Simulation summary

gamma-Ge3N4 (Fd-3m), +0.75% biaxial strain in the (001) plane; DFT (PBEsol); calculated density 6.469 g/cm^3; mean nearest-neighbour distance 1.928 Å; shortest N–neighbor distance in the first coordination shell 1.904 Å; longest N–X distance (X = first-shell neighbor) 2.004 Å; ε_⊥ (normal to the (001) plane) -0.636 %; vs experiment: unstrained Ge3N4 (γ, spinel, Fd-3m): density 6.57 g/cm³
PbSi₂N₄ (I-42d); DFT (PBE); calculated density 6.289 g/cm^3; mean nearest-neighbour distance 1.813 Å; a 6.915 Å; c 7.053 Å; average distance from the Pb site to its 4 nearest neighbors 2.160 Å